DFT results

Mo3CrN4 in R-3m
functional: SevenNet-l3i5 (machine-learned potential)
formation energy: -0.19 eV per atom

GePZr3 in P-1
functional: r2SCAN
formation energy: -0.96 eV per atom

FeGaMnMo in F-43m
functional: vdW-DF-C09
formation energy: -0.09 eV per atom

Al6CoFeMo4 in Amm2
functional: HSE06
formation energy: 0.08 eV per atom